Simulation summary

PBE0-D3(BJ)/SMD//B3LYP-D4 gives neutral Si–N hydrolysis of Si(NH$_{2}$)$_{2}$(OH)-NHSiH$_{3}$ (Si3N4 cluster model) in water (alt. to lowest path found, associative mechanism, pure H₂O, 4 additional explicit H₂O) (remark: this method missed its lab check; ωB97M-V's Si-N barriers are far below those from measured etch rates) a largest free energy barrier at 25 °C measured from the reactants or any preceding minimum of 50.0 kJ mol⁻¹. ωB97M-V/SMD//B3LYP-D4 predicts that the aqueous cleavage of the Si-Cl bond of Si(SiH3)3-Cl (a cluster model of silicon after a halogen's etch) by acid hydrolysis with H3O⁺ (no further explicit waters, etchant at 1 mol/L, direct path with no adduct) (remark: this method missed its lab check; with so few waters the barrier may be far off) has a largest free energy barrier at 25 °C measured from the reactants or any preceding minimum of 189.9 kJ mol⁻¹, a log10(k$_{Eyring}$/s⁻¹) per bond at 25 °C with 1 mol/L etchant of -20.5 and a log_10 of the per-bond second-order Eyring rate constant (M⁻¹ s⁻¹) at 25 °C in the dilute limit of -20.5. ωB97M-V/C-PCM//B3LYP-D4 gives Ge-Si bond oxidation by H$_{2}$O$_{2}$ + F⁻ (aqueous, SiGe cluster model GeH(OH)$_{2}$-SiH$_{3}$) (+3 explicit H2O, [preassociated etchant] = 1 M, stepwise oxidation) (remark: this method missed its lab check; ωB97M-V's barriers for Ge and SiGe are far above those from measured etch rates) a largest free energy barrier at 25 °C measured from the reactants or any preceding minimum of 64.9 kJ mol⁻¹ and a decadic logarithm of the Eyring–Polanyi rate per bond in s⁻¹ at 25 °C with the pre-formed etchant complex at 1 mol dm⁻³ of 1.4. ωB97M-V/C-PCM//B3LYP-D4 predicts that the cleavage of the Si–Cl bond in the Si(SiH$_{3}$)$_{3}$–Cl cluster model of halogen-etched silicon by HF$_{2}$⁻ in aqueous solution (4 additional explicit water molecules, 1 M etchant, associative mechanism) (remark: this method missed its lab check; rough, as its top isn't a saddle) has a largest free energy barrier at 25 °C measured from the reactants or any preceding minimum of 20.2 kJ mol⁻¹ and a log10(k$_{Eyring}$/s⁻¹) per bond at 25 °C with 1 mol/L etchant of 9.3.